At the PBEsol level, monoclinic LuNbO8ScTa (P2) shows an average volume per atom of 12 Å³ per atom.
At the PBEsol level, monoclinic PdSSe (P2_1/c) shows an average volume per atom of 19 Å³ per atom.
According to HSE06, the (001) surface of ThGeO4 (I41/a) (5.7 Å film) has a calculated bandgap of 5.4 eV.
At the MEAM (force field) level, MnCoNi (P3m1) (remark: without LO-TO splitting) shows an ω_max(Γ) of 254 cm⁻¹.
According to PBEsol, monoclinic Mg6SSeTe4 (C2/m) has a reciprocal of the direction-averaged inverse hole effective mass of 0.465 m0, a shear modulus (VRH average) of 36.32 GPa, an aggregate Young's modulus Y (VRH) of 89.38 GPa, a maximum zone-centre vibrational frequency of the computational cell of 303.4 cm⁻¹, a polycrystalline Poisson's ratio ν (Hill average) of 0.230 and a polycrystalline longitudinal sound velocity of 4.780 km s⁻¹.
According to PBEsol, cubic AsBiO6Rb2 (Fm-3m) has a crystallographic density D_x of 6.742 g/cm^3, a mean nearest-neighbour distance of 2.112 angstrom, a cell parameter a of 8.157 angstrom and an As–neighbour distance averaged over the 6 closest atoms of 1.878 angstrom.
At the LDA level, a 2D slab of hexagonal boron nitride (P-6m2) (number of layers: 2) (remark: doubtful) shows an electron affinity (EA) of 1.8 eV. Measurements on BN (cubic, F-43m) find an electron affinity of -0.3 eV.
According to LDA, InGaN2 (Pmn21) has an elastic-constant Debye temperature T_D of 480.9 K.
According to r²SCAN, orthorhombic C2Hf2N3NbTi2 (Imm2) has an average volume per atom of 11 Å³ per atom.
At the r²SCAN+rVV10 level, a tin dopant on an indium site (Sn_In) in trigonal AlAsInSb (P3m1) (site fraction 1/9) (remark: doubtful: it includes the strain energy of another functional's geometry) shows a substitutional energy of 1.0 eV.
At the LDA level, C11b molybdenum disilicide shows an electronic density of states near the Fermi level (within about 0.4 eV) of 0.123 states/eV per atom.
At the MEAM (force field) level, the rhombohedral CoNi(11-20) surface (R-3m) (t_film = 7.3 Å) shows a surface energy per unit area of 2.0 J m-2.
At the SevenNet-l3i5 (machine-learned potential) level, tetragonal CoFe2Pd (P4/mmm) (remark: doubtful: it relaxed to a cell whose proportions differ from the given one's by over 8%) shows a B_0 of 148 GPa.
At the AM05 level, orthorhombic Al2GaInTe4 (I222) (remark: doubtful: the cell and its end members may not have kept one structure) shows a formation energy referenced to the I-42m phases of In3GaTe4 and Al3GaTe4 of -44.14 meV atom⁻¹.
At the r²SCAN level, D022 CrNi3 (remark: not the ground state) shows a magnetic moment of 0.4 Bohr magnetons per atom.
At the LDA level, the (010) surface of Ta3CN2 (Amm2) (9.2 Å film) shows a work function of 4.5 eV.
According to PET-OMat-S (machine-learned potential), monoclinic Cu2NiPt (C2/m) has a B_0 of 183 GPa.
According to PET-OMat-S (machine-learned potential), a neutral lithium monovacancy (V_Li) in cubic LiMnPd2 (Fm-3m) (32 atoms per supercell, pure elements as reference) has a formation energy E_f of 1.6 eV.
According to PET-OMAD-S (machine-learned potential), a neutral yttrium monovacancy (V_Y) (10-fold site) in rhombohedral Pt2SiTeY2 (R3m) (24 atoms per supercell, pure elements as reference) has a formation energy E_f of 3.7 eV.
According to PBEsol, the monoclinic AgLiSe(100) surface (P2_1) (t_film = 8.2 Å) has a mean nearest-neighbour distance of 2.517 angstrom, a film thickness (nucleus to nucleus) of 7.824 angstrom and a shortest interatomic distance of 2.457 angstrom.
At the PBEsol level, a neutral silicon-on-zinc antisite (Si_Zn) in monoclinic O6Sc2SiZn (P2_1/c) (40 atoms per supercell) shows an average outward breathing displacement of the defect's nearest neighbours of -0.242 angstrom and a displacement d_max of the most displaced host atom of 0.289 angstrom.
According to PBE, LiCaMg2 (P4/mmm) has a lowest zone-center optical phonon frequency (negative if imaginary) of 143.2 cm⁻¹.
According to PBE, hexagonal GaInTi6 (P-6m2) has an electronic density of states near the Fermi level (within about 0.4 eV) of 1.105 states/eV per atom.
At the PBEsol level, monoclinic GeSiZr (C2/c) shows an enthalpy of formation of -0.7 eV atom⁻¹.